DFT results

Within r²SCAN, a complex of a B-on-Si substitution and an O interstitial defect in 4H-carborundum (space group P63mc, #186) (4H polytype, charge -1, Cs symmetry, atom: the defect's B, with 1 O and 3 C as neighbours) is found to have an on-site force constant along the stiffest axis (all other atoms fixed) of 32.6 eV/Å², a middle eigenvalue of the on-site force-constant matrix with all other atoms held fixed of 16.4 eV/Å² and an on-site force constant along the softest direction (all other atoms fixed) of 16.2 eV/Å².